Simulation summary

Within DFT-r2SCAN, a vacancy of Ca next to interstitial H in CaF2 (space group Fm-3m) (charge -1) (remark: such values missed their lab check, which had only other elements) is found to have a F 1s binding-energy shift from the defect-free crystal in the initial-state approximation (average of 2 atoms 3.8 Å from the defect center) of -0.21 eV, a F 1s binding-energy shift from the defect-free crystal in the initial-state approximation (average of 2 atoms 3.9 Å from the defect center) of -0.21 eV and an initial-state Ca 2p core-level shift ΔEB with respect to the perfect crystal for the atom at 4.6 Å from the defect centre of -0.70 eV.